Formula	Case	Functional	Remark	Result
Si–N bond-breaking reaction between NH₂O⁻ and a cluster mimicking silicon nitride (SiF₃-NHSiH₃) under aqueous conditions	plus 3 explicit H2O, etchant conc. 1 M, proceeding associatively	ωB97M-V/SMD//B3LYP-D4	this method missed its lab check; no saddle was found, so a constrained structure stands in for it	Gibbs energy of the sixth transition state relative to the separated reactants (Si-N breaks, 25 °C) -71.9 kJ/mol
Si-N bond-breaking reaction in wet etching of silicon nitride by aqueous F⁻ (cluster model Si(NH₂)₂F-NHSiH₃)	plus 6 explicit H2O, etchant conc. 1 M, proceeding associatively	LC-ωPBE-D3(BJ)/SMD//B3LYP-D4	this method missed its lab check; in ωB97M-V/SMD it lies below a neighboring minimum, so is no barrier from that side	Gibbs energy of the sixth transition state relative to the separated reactants (H transfer, 25 °C) -7.1 kJ/mol; Gibbs energy of the seventh transition state relative to the separated reactants (H transfer, 25 °C) 20.4 kJ/mol; Gibbs energy of the ninth transition state relative to the separated reactants (Si-N breaks, 25 °C) 31.3 kJ/mol
the aqueous cleavage of the Si-N bond of Si(NH2)2(OH)-NHSiH3 (a cluster model of silicon nitride) by water (helped by H3PO4)	3 further explicit waters, etchant at 1 mol/L, associative path	PBE0-D3(BJ)/SMD//B3LYP-D4	this method missed its lab check; in ωB97M-V/SMD it lies below a neighboring minimum, so is no barrier from that side	Gibbs energy of the sixth transition state relative to the separated reactants (H transfer, 25 °C) -29.8 kJ/mol; Gibbs energy of the seventh transition state relative to the separated reactants (H transfer, 25 °C) -29.7 kJ/mol
silicon–nitrogen bond rupture by H2O in a cluster model of polysilazane or hydrogen-rich nitride, SiH₂(NH₂)-NHSiH₃, with assistance from H₃PO₄(aq)	plus 3 explicit H2O, etchant conc. 1 M, proceeding associatively	PBE0-D3(BJ)/SMD//B3LYP-D4	this method missed its lab check; no saddle was found, so a constrained structure stands in for it	Gibbs energy of the sixth transition state relative to the separated reactants (Si-N breaks, 25 °C) -10.0 kJ/mol